compound & space group & case & functional & remark & substitution energy [eV] \\
\hline
AuAg$_{2}$ & Fddd & copper replacing silver (CuAg) (next to 8 Ag and 4 Au), 1-in-16 replacement & DFT (r2SCAN) & - & 0.32 \\
UIrGa$_{5}$ & P4/mmm & aluminum replacing gallium (AlGa) (12-fold site), 1-in-20 replacement & r2SCAN+D3(BJ) & - & 0.08 \\
Nb2In & I4/mmm & Cr substituting for Nb, 1 in 18 & MACE-MPA-0 (machine-learned potential) & - & 0.63 \\
HfRu2Si2 & I4/mmm & Ga substituting for Si, 1 in 10 & DFT (PBEsol) & - & 1.37 \\
NpSn$_{3}$ & P4/mmm & calcium replacing neptunium (CaNp), 1-in-8 replacement & SOGGA11 & doubtful: it includes the strain energy of another functional's geometry & -2.35 \\
Bi4V2O11 & P-1 & W substituting for V, 1 in 4 & DFT (r2SCAN) & doubtful & 1.79 \\
D022 Pd$_{3}$In & - & titanium replacing indium (TiIn), 1-in-8 replacement & PET-OMat-S (machine-learned potential) & - & -0.52 \\
SrCaRh2Ge2 & P4mm & Sc substituting for Ca, 1 in 4 & PET-OMAD-S (machine-learned potential) & - & -0.10 \\
K$_{2}$BC$_{3}$N$_{3}$ & Fdd2 & germanium replacing nitrogen (GeN) (5-fold site), 1-in-12 replacement & hybrid DFT (HSE06) & - & 3.75 \\
Cd6STe5 & P3m1 & Al substituting for Cd (site 4 of 6), 1 in 18 & DFT (PBEsol) & - & 0.77 \\
ScAuSnS$_{2}$Se & Cmcm & bromine replacing selenium (BrSe), 1-in-6 replacement & MS-PBEl & doubtful: it includes the strain energy of another functional's geometry & 0.29 \\
rhombohedral bismuth ferrite & - & sodium replacing iron (NaFe), 1-in-8 replacement & hybrid DFT (HSE06) & doubtful: it includes the strain energy of another functional's geometry & 4.23 \\